Computed values

Compound	Symmetry	Functional	Average v_F [10⁵ m/s]	Hill-averaged shear modulus G_H [GPa]	E_Hill [GPa]	Energy difference ΔE with respect to the zincblende phase [meV/atom]	Poisson's ratio (Voigt–Reuss–Hill average)	Longitudinal sound velocity v_l (polycrystalline) [km s⁻¹]	expt.
ZnSe	Fm-3m	DFT (PBEsol)	5.138	38.48	100.0	258.0	0.299	4.535	ZnSe (F-43m): shear modulus = 29 GPa (polycrystal, 298 K), longitudinal speed of sound = 4.27 km/s (298 K); ZnSe (cubic, F-43m): Young's modulus = 67.2 GPa; ZnSe (zinc blende, F-43m): Poisson's ratio = 0.28